DFT results

The reaction H(g) + F* → HF(g) (abstraction by a radical) at a surface Si atom on Si(111) surface covered with adsorbed fluorine (1.15 nm² simulation cell) was studied in r2SCAN+rVV10 (remark: not checked against measurements), where its adsorption energy before reaction (negative if bound) equals -0.05 eV, its reaction energy (from the separated reactants to the adsorbed products, before desorption) equals -0.53 eV and its desorption energy of the gaseous product equals 0.29 eV.

Within harmonic transition-state theory on rev-vdW-DF2, Ta(CH₃)₃Cl₂* → Ta(CH₂)(CH₃)₂Cl₂* + H* on the Al-terminated Al₃Ta(110) surface with 3.6 CH₃CH(CH₂)CH₃/nm² preadsorbed (periodic surface cell of 1.4 square nanometres) (remark: this method missed its lab check on clean surfaces' barriers; the layer rearranges into a higher form than its reference, and a lower one may exist; may be too fast, as any rise to the separated fragments isn't counted) is found to have a log10 of the forward rate constant in s⁻¹ (200 °C) of -4.0, a log10 of the forward rate constant in s⁻¹ (300 °C) of -1.3, a log10 of the forward rate constant in s⁻¹ (400 °C) of 0.5 and a log10 of the reaction probability per collision from the gas (300 °C, if the layer doesn't block it) of -15.4.

Within PBEsol, the band of the bend of OH bonded to Hf (mixed with the torsion of OH bonded to Si; one mode per cell) at the reacting site after the step Hf-O-H* + HfCl4 → Hf-O-HfCl3* + HCl (earlier: HfCl4 binds at O-H and loses Cl as HCl, then H2O replaces the grafted group's Cl with OH, releasing HCl (three times)) on α-cristobalite SiO2(101) with 4.9 single silanols per nm² (1.6 nm² cell) (remark: not checked against measurements; the product may have lower forms) is found to have an infrared intensity (per cell, field normal to the surface) of 6.7 km/mol.

Within r2SCAN+rVV10, a 2-atom Ti cluster on the bare GaN(101̄0) surface (most stable configuration found, no reaction with the surface) (remark: this method missed its lab check; the intact adatom is only metastable; rests on an intact structure that is metastable against reacting with the surface) is found to have a binding energy per atom against isolated adatoms (positive if bound) of 0.16 eV and an energy to detach one atom as an isolated adatom of 0.33 eV.

Within r2SCAN+rVV10, a C atom (bonded to 2 C and 2 Co) of intact adsorbed dicobalt hexacarbonyl tert-butylacetylene on OH-terminated m-HfO₂(1̄11) (terminal OH: 2.3 nm⁻², bridging OH: 2.3 nm⁻²) (adsorbed at an areal density of 0.76/nm²) is found to have a shortest bond length C-C of 1.34 Å, a longest bond length C-C of 1.50 Å, a shortest bond length C-Co of 1.97 Å, a longest bond length C-Co of 1.98 Å and a height above the adsorbate-free surface's top heavy atom of 3.5 Å.

Within LAK on r2SCAN geometries, GaP (F-43m) with Zn on 6.25% of the Ga sites (1.5×10²¹ cm⁻³) (periodic array of neutral dopants, at the undoped r2SCAN lattice, no spin-orbit coupling) (remark: not checked against measurements) is found to have a shift of the valence band edge on doping (aligned at the host's cores) of 0.156 eV, a spectral weight kept by the valence band edge of 96 %, a share of the valence band edge on Zn of 3.9 %, a shift of the conduction band edge on doping (aligned at the host's cores) of 0.125 eV, a spectral weight kept by the conduction band edge of 99 % and a share of the conduction band edge on Zn of 2.0 %.

diamond(100)-(2×1), with one H on each dimer atom, after adsorbing 2.0 HCl per nm² (1.01 nm² cell) was studied in r2SCAN+rVV10 (remark: a rebuilt layer, which a real surface needn't reach; from a provisional projection), where its mean Cl-C ICOHP (added Cl bonded to 1 C) equals -7.26 eV and its mean Cl-C bond order ICOBI (added Cl bonded to 1 C) equals 0.89.

A Ga atom (bonded to 3 O and 1 H; to 4 O without the defect; 1.75 Å from the defect) at an O vacancy holding one H (charge +1; as H on metal; the missing O was bonded to 3 Ga; nearest metals Ga at 1.9 Å, Ga at 2.2 Å, Ga at 2.5 Å, Ga at 3.4 Å and Ga at 3.4 Å) in amorphous InGaO_x (In/Ga = 1/5) was studied in HSE06 on r2SCAN geometries (remark: such values missed their lab check; a learned potential made the glass; includes a lasting rearrangement of the glass), where its quadrupole coupling C_Q of ⁷¹Ga equals 25.5 MHz.

Within HSE06, Na on Sr's site next to Sc on Ti's site in tetragonal SrTiO3 (space group I4/mcm) (charge -1, spin 1/2, about C1 symmetry, nucleus: Na with 9 O at 2.52 to 2.89 Å, part of the defect, 2.74 Å from the atom with the most spin) (remark: this charge is never the stable one; some of the distortion may be the host's own; the isotropic part lacks core polarization) is found to have a principal ²³Na hyperfine value (smallest in size) of -3.09 MHz, a principal ²³Na hyperfine value (middle in size) of -5.16 MHz and a principal ²³Na hyperfine value (largest in size) of -5.32 MHz.

the oxidation of the germanium model compound GeH₂(GeH₃)–GeH₃ at its Ge–Ge bond by the HO₂⁻ anion in water (oxidation by a one-step mechanism, 1 mol dm⁻³ etchant, 2 explicit water molecules added) was studied in B3LYP-D4/C-PCM (remark: this method missed its lab check; ωB97M-V's barriers for Ge and SiGe are far above those from measured etch rates), where its Gibbs energy rise at 25 °C (between the two points that set ωB97M-V's barrier) equals 113.5 kJ/mol.

Within rev-vdW-DF2, O₃ adsorbed on the Ir(211) surface with 1.6 preadsorbed EtCp ligands per nm² (periodic surface cell of 1.82 square nanometres) (remark: includes a transfer of charge that depends on the cell, and is probably overstated; an adsorbed state may be short-lived; only a state on top of the layer, and a chemisorbed one may have been missed; it may split as it lands) is found to have a longest O-O bond length within the adsorbate of 1.33 Å.

Within r2SCAN-D4//ωB97X-D3(BJ), the gas-phase dissociative ionization e⁻ + CoF(iPr-amd) → CoF + iPr-amd⁺ (rearranged) + 2 e⁻ (iPr-amd: N,N'-diisopropylacetamidinato) (remark: not checked against measurements; a ground state's spin is unsure) is found to have a thermochemical threshold energy at 0 K of 9.70 eV.

Lithium in an interstitial position in FeSi-type ruthenium monosilicide (space group P2₁3) was studied in HSE06 (remark: an unsure finite-size correction; a lower state may be missing; spin-orbit coupling matters here, and is left out; a less sure level; a level near a band edge may be too shallow; the carriers may be the host's own; this method missed its lab check), where its transition level above valence band (+1/0) equals 0.47 eV and its transition level below conduction band (+1/0) equals 0.27 eV.

Within RPBE on rescaled r2SCAN geometries, carbon in an interstitial position in IrO₂ (iridium(IV) oxide) (space group P4₂/mnm) (lowest-energy site, C referenced to CH₄ with H₂ as by-product) (remark: not checked against measurements) is found to have a solution energy (without zero-point energy) of 5.02 eV and a solution energy (with zero-point energy from r2SCAN) of 4.52 eV.

Within harmonic transition-state theory on rev-vdW-DF2, the reaction Mo(N(CH3)2)2* → Mo(CH3NCH2)(N(CH3)2)* + H* on Si-terminated Mo5Si3(110) (remark: this method missed its lab check on barriers) is found to have a log10 of the forward rate constant in s⁻¹ (200 °C) of 7.9, a log10 of the forward rate constant in s⁻¹ (300 °C) of 8.8, a log10 of the forward rate constant in s⁻¹ (400 °C) of 9.4 and a log10 of the backward rate constant in s⁻¹ (300 °C, per site at unit coverages) of 3.5.

Si dangling bond back-bonded to one Ge, one O and one Si near the interface of HfO₂/SiO₂ on Si₀.₅Ge₀.₅(001) pseudomorphically strained to Si (0.4 Å into the Si0.5Ge0.5 from interface 4, the lower (001) face of Si0.5Ge0.5 against SiO2, total charge 0, reaction: Si• + H2O → Si-OH + H) was studied in RPBE (remark: one path at one site in one model; the released atom ends up bonded, not free; more than one step, with one saddle converged; not checked against measurements), where its energy of the transition state relative to the neutral dangling bond alone and H2O in the gas equals 0.50 eV.